1. amorphous InZnO_x (In/Zn = 5/1), In atom (bonded to 5 O at 2.11 to 2.23 Å), defect-free quenched configuration #6: HSE06 on r²SCAN geometries (remark: such values missed their lab check, which had only other elements; a learned potential made the glass) ¹¹⁵In quadrupole coupling C_Q (eQV_zz/h) -162 MHz
2. β-Si3N4(0001) with 6.0 NH2 and 6.0 NH per nm², etch step (*N)ZrF3 + HF(g) + H2O(g) → *NH + H2O(g) + ZrF4(g) (HF breaking the last Zr-N back bond, with H2O as the proton's relay; once the site has reacted with 2 HF; Zr in place of the reacting Si atom; the site also has a dative bond to *NH2), 1.50 nm² cell: RPBE//r²SCAN+rVV10 (remark: not checked against measurements) pre-reaction coadsorption energy of the two molecules (negative values indicate binding) -0.67 eV, E_rxn (non-interacting products minus non-interacting reactants) -0.70 eV, final-state energy relative to the separated reactants (products still adsorbed) -1.07 eV, energy to remove the two co-adsorbed product molecules to the gas phase 0.37 eV
3. MgZnO2 (Pmc21) with In on 3.12% of the Zn sites (6.6×10²⁰ cm⁻³), ordered alloy, periodic array of neutral dopants, at the undoped r2SCAN lattice, no spin-orbit coupling: TASK on r²SCAN geometries (remark: not checked against measurements) shift of the lowest VBM sublevel (doped − undoped) -0.060 eV, spectral weight (SW) of the lowest of the levels split from the top of the valence band 33 %, ΔE on doping of the 2nd-lowest split VBM level 0.009 eV, spectral weight of the second-lowest sublevel of the split valence band edge 62 %
4. cubic tantalum (Ta) (Im3̄m), Ta-site Fe impurity at the screw dislocation (b = 1/2⟨111⟩), 1/2⟨111⟩ dislocation, line along ⟨111⟩, one defect every 8.5 Å along the dislocation: RPBE on PBEsol geometries (remark: the same calculation in r2SCAN missed its lab check; only the best place tried, as it's hardly bound or is repelled) Eb to the dislocation, positive if attractive 0.02 eV